compound & space group & theory & energy of formation [eV per atom] \\
\hline
monoclinic ordered Pb$_{3}$Mg$_{0.5}$Zn$_{0.5}$Se$_{4}$ & No. 10 & MACE-MPA-0 (machine-learned potential) & -0.60 \\
tetragonal ordered CuCoP$_{0.5}$As$_{0.5}$ & No. 99 & DFT (PBEsol) & -0.09 \\
AuAgSn2 & P3m1 & DFT (PBEsol) & -0.13 \\
orthorhombic Fe$_{3}$Co$_{3}$Ni$_{2}$ & No. 47 & PET-OMat-S (machine-learned potential) & -0.02 \\